Computed values

- intermediate minimum on the potential energy surface for the gas-phase ligand exchange TiI₄ + Ga(CH₃)₃ → Ti(CH₃)I₃ + Ga(CH₃)₂I, singlet, with both the old and the new bonds: PBE0-D3(BJ)//ωB97X-D3(BJ) (remark: not checked against measurements) enthalpy relative to the separated reactants at 298 K -4.8 kJ mol⁻¹
- product adduct in the gas-phase ligand-exchange reaction of MoOF$_4$ with Zn(C$_2$H$_5$)$_2$ to give MoO(C$_2$H$_5$)F$_3$ and Zn(C$_2$H$_5$)F, singlet: r2SCAN-D4//ωB97X-D3(BJ) (remark: not checked against measurements) enthalpy relative to the separated reactants at 298 K -97.3 kJ mol⁻¹
- the reactant complex of the gas-phase protolysis AlH(CH3)2 + CH3CH2OH → Al(CH3CH2O)(CH3)2 + H2, singlet: PW6B95-D3(BJ)//ωB97X-D3(BJ) (remark: not checked against measurements) enthalpy relative to the separated reactants at 298 K -84.5 kJ mol⁻¹
- reactant-side complex (gas-phase protolysis, HfF$_4$ + PH$_3$ → Hf(PH$_2$)F$_3$ + HF), singlet: PBE0-D3(BJ)//ωB97X-D3(BJ) (remark: not checked against measurements) enthalpy relative to the separated reactants at 298 K -41.4 kJ mol⁻¹
- product complex of the gas-phase protolysis Ni(CH2CHCH2)Cp + HN(CH3)2 → Ni(N(CH3)2)Cp + CH3CHCH2, singlet: PBE0-D3(BJ)//ωB97X-D3(BJ) (remark: not checked against measurements) enthalpy relative to the separated reactants at 298 K 16.7 kJ mol⁻¹
- reactant complex of the gas-phase abstraction Ru(cymene)(chd) + OH → Ru(cyclo[CH2CHCHCHCHCH])(cymene) + H2O, doublet; chd: 1,3-cyclohexadiene, cymene: p-cymene: ωB97M-V//ωB97X-D3(BJ) (remark: not checked against measurements) enthalpy relative to the separated reactants at 298 K -148.0 kJ mol⁻¹
- the reactant complex of the gas-phase reaction Mo(MeCp)(CO)(NO) + SiF(OH)(OSiH3)2 → MoH(OSiF(OSiH3)2)(MeCp)(CO)(NO), singlet; second reactant: a molecular model of a silanol beside a fluoride; surface modeled: silica: ωB97M-V//ωB97X-D3(BJ) (remark: not checked against measurements) enthalpy relative to the separated reactants at 298 K -168.7 kJ mol⁻¹
- reactant complex of the gas-phase abstraction Ru(chd)(CO)3 + O → Ru(cyclo[CH2CHCHCHCHCH])(CO)3 + OH, triplet; chd: 1,3-cyclohexadiene: PBE0-D3(BJ)//ωB97X-D3(BJ) (remark: not checked against measurements) enthalpy relative to the separated reactants at 298 K -111.3 kJ mol⁻¹
- an intermediate of the gas-phase ligand exchange MoO2Br2 + TiCl4 → MoO2BrCl + TiBrCl3, singlet, with both the old and the new bonds: PW6B95-D3(BJ)//ωB97X-D3(BJ) (remark: not checked against measurements) enthalpy relative to the separated reactants at 298 K 21.7 kJ mol⁻¹
- reactant-side complex (gas-phase protolysis, MoCl$_2$F$_3$ + HF → MoClF$_4$ + HCl), doublet: r2SCAN-D4//ωB97X-D3(BJ) (remark: not checked against measurements) enthalpy relative to the separated reactants at 298 K -39.6 kJ mol⁻¹
- the reactant complex of the gas-phase protolysis CoCl2 + CH3CH(CH3)OH → Co(CH3CH(CH3)O)Cl + HCl, quartet: r2SCAN-D4//ωB97X-D3(BJ) (remark: not checked against measurements) enthalpy relative to the separated reactants at 298 K -96.3 kJ mol⁻¹
- complex between the products Rh(CO)$_4$ and OH of the gas-phase RhH(CO)$_4$ + O abstraction reaction, triplet: PW6B95-D3(BJ)//ωB97X-D3(BJ) (remark: not checked against measurements) enthalpy relative to the separated reactants at 298 K -230.7 kJ mol⁻¹
- the reactant complex of the gas-phase oxidative addition Ru(CO)3 + PH3 → RuH(PH2)(CO)3, singlet: ωB97M-V//ωB97X-D3(BJ) (remark: not checked against measurements) enthalpy relative to the separated reactants at 298 K -150.2 kJ mol⁻¹
- intermediate of the gas-phase ligand exchange Al(CH3)2Cl + Al(N(CH3)2)3 → Al(N(CH3)2)(CH3)Cl + Al(N(CH3)2)2(CH3), singlet, with both the old and the new bonds: ωB97M-V//ωB97X-D3(BJ) (remark: not checked against measurements) enthalpy relative to the separated reactants at 298 K -148.4 kJ mol⁻¹
- reactant-side complex (gas-phase protolysis, Hf(OH)$_3$Cl + H$_2$O → Hf(OH)$_4$ + HCl), singlet: PBE0-D3(BJ)//ωB97X-D3(BJ) (remark: not checked against measurements) enthalpy relative to the separated reactants at 298 K -53.7 kJ mol⁻¹
- reactant-side complex (gas-phase protolysis, WOCl$_4$ + CH$_3$SH → WO(CH$_3$S)Cl$_3$ + HCl), singlet: r2SCAN-D4//ωB97X-D3(BJ) (remark: not checked against measurements) enthalpy relative to the separated reactants at 298 K -53.6 kJ mol⁻¹